When a-InGaZnO4 with interstitial H (charge state -1, H forms a hydroxyl on an O with three In neighbours (2.24, 2.28, 2.40 Å), nearest other O 2.13 Å from H) is calculated with r2SCAN meta-GGA (remark: a learned potential made the glass; this method's wavenumbers just missed their lab check), the harmonic ν(O-H) is 3599 cm^-1, the O-H bond length is 0.973 Å and the Bader atomic charge of H is 0.58 e.